DFT results

amorphous InGaZnO4 of low density (4.75 g/cm³), O atom (bonded to 2 In and 2 Zn; 2.69 Å from the defect) at an O vacancy holding one H (charge -1; as H on metal; the missing O was bonded to 3 In; nearest metals In at 1.6 Å, In at 1.9 Å, In at 2.1 Å, Zn at 3.0 Å and Zn at 3.3 Å) by r²SCAN (remark: not checked against measurements; a learned potential made the glass; it may ionize in a larger cell; metals trap two of the electrons, and in HSE06 such forms are almost never as stable as charge +1; without the cell's charged background, about 0.2 eV higher per unit of positive charge; with the core hole its sign may differ) => O 1s BE shift (initial state only) vs. mean O BE of the defect-free film -0.59 eV, change in the atom's initial-state O 1s binding energy on introducing the defect -0.28 eV